Simulation summary

an O vacancy near the interface of amorphous Al2O3 on amorphous SiO2, 0.9 Å into the amorphous SiO2 from interface 1, total charge 0, reaction: Si-Si + H2O → Si-OH + H-Si | DFT-r2SCAN (remark: one path at one site in one model; an end point may not be fully relaxed; the path dips below its end; the products have a lower arrangement; not checked against measurements) | E_FS − E(site⁰) − E(H2O, gas): 0.37 eV
normal Si-N bond in the near-interface region of Si3N4 on the polar faces of Al0.25Ga0.75N, 1.1 Å into the amorphous Si3N4 from interface 2, the N face, (000-1), of Al0.25Ga0.75N against Si3N4, total charge 0, reaction: Si-N + H2O → Si-OH + H-N | DFT-r2SCAN (remark: one path at one site in one model; the bonds that change differ from those named; an end point may not be fully relaxed; may include a change elsewhere in the stack; the path dips below its end; not checked against measurements) | E_FS − E(site⁰) − E(H2O, gas): -0.22 eV